Computed values

evGW0@r2SCAN run on magnesium selenide (space group No. 217) finished: calculated band gap = 4.83 eV; vs observed: MgSe (zinc blende, F-43m): band gap 4.05 eV (300 K)
hybrid DFT (HSE06) run on Ti2NbSn (space group No. 131) finished: calculated band gap = 0.00 eV